{"formula": "K2PbO3", "sg": "Cmc21", "case": "substitutional Bi on the Pb site, 1 in 6", "xc": "r2SCAN+rVV10", "total spin magnetic moment of the cell [μ_B]": 1, "largest local spin magnetic moment μ_spin [μ_B]": 0.202}
{"formula": "AgCd2InS4", "sg": "I-42m", "case": "substitutional Ti on the In site, 1 in 5", "xc": "TM", "remark": "doubtful: the moment doesn't fit the electron count, so bands are partly filled on this k-mesh", "total spin magnetic moment of the cell [μ_B]": 0.749, "largest local spin magnetic moment μ_spin [μ_B]": 0.638}